Computed values

formula  space group  method  density [g/cm³]  energy above competing phases [meV/atom]
Cs2VO3  Cmcm  r²SCAN+U  4.44  66